F-43m InSb(100)/Fm-3m ScN(100) junction by r²SCAN+rVV10 => work of separation (WoS) 0.790 J m-2, shortest interatomic distance across the interface 2.26 Å, interfacial dipole energy 1.02 eV
P-3m1 HfSe2(0001) on P63mc ZnS(0001)A by r²SCAN+rVV10 => work of separation (WoS) 0.125 J m-2, shortest interatomic distance across the interface 2.49 Å, interfacial dipole energy -0.145 eV
Fm-3m SrF2(110)/P63/mmc WSe2(0001) junction by r²SCAN+rVV10 => work of separation (WoS) 0.271 J m-2, shortest interatomic distance across the interface 3.19 Å, interfacial dipole energy 0.0465 eV
Pbcn Mo2C(101) on F-43m BAs(111)B, fit 2 by r²SCAN+rVV10 (remark: this method failed a lab check: work of separation) => work of separation (WoS) 3.83 J m-2
P21/m V2O5(001)/P63mc InN(0001)B junction, coincidence cell 2 by r²SCAN+rVV10 => work of separation (WoS) 0.811 J m-2, shortest interatomic distance across the interface 1.37 Å
Fm-3m RbF(100) on Immm RbO(011), fit 2 by r²SCAN+rVV10 => work of separation (WoS) 0.288 J m-2, shortest interatomic distance across the interface 2.82 Å, interfacial dipole energy 0.177 eV
R-3m MgCN2(01-12)/P21/c HfO2(10-1) junction by r²SCAN+rVV10 => work of separation (WoS) 1.58 J m-2, shortest interatomic distance across the interface 1.92 Å, interfacial dipole energy -0.851 eV
P3121 Se(10-10)/R-3c Ga2O3(0001) junction by r²SCAN+rVV10 => work of separation (WoS) 0.525 J m-2, shortest interatomic distance across the interface 2.69 Å, interfacial dipole energy -1.20 eV
Pm-3m MgAg(100)/Fm-3m MgO(100) junction by r²SCAN+rVV10 (remark: this method failed a lab check: work of separation) => work of separation (WoS) 0.629 J m-2
R3m NiS(11-20)/Fm-3m Li2Te(111) junction by r²SCAN+rVV10 (remark: this method failed a lab check: work of separation) => work of separation (WoS) 0.378 J m-2
Pm-3m FeCo(110)/Pnma SrSnO3(001) junction by r²SCAN+rVV10 (remark: this method failed a lab check: work of separation) => work of separation (WoS) 2.32 J m-2
Ia-3 Y2O3(110)/Fd-3m Si(110) junction by r²SCAN+rVV10 => work of separation (WoS) 2.04 J m-2, shortest interatomic distance across the interface 1.71 Å, interfacial dipole energy -3.42 eV
Pd(001) on YPO4(100) (zircon structure) by r²SCAN+rVV10 (remark: this method failed a lab check: a work of adhesion's change between two substrates) => interfacial cleavage energy 0.900 J m-2, min(W_sep, 2γ_metal) 0.904 J m-2, angle of contact 125 degrees
P-3m1 MgI2(0001)/R3m MoS2(0001) junction by r²SCAN+rVV10 => work of separation (WoS) 0.226 J m-2, shortest interatomic distance across the interface 3.71 Å, interfacial dipole energy -0.135 eV
F-43m CuBr(110)/Fd-3m Si(110) junction by r²SCAN+rVV10 => work of separation (WoS) 1.35 J m-2, shortest interatomic distance across the interface 2.20 Å, interfacial dipole energy -0.489 eV
Fm-3m LiCl(100)/Pca21 CoAsS(010) junction by r²SCAN+rVV10 => work of separation (WoS) 0.263 J m-2, shortest interatomic distance across the interface 2.74 Å, interfacial dipole energy -0.500 eV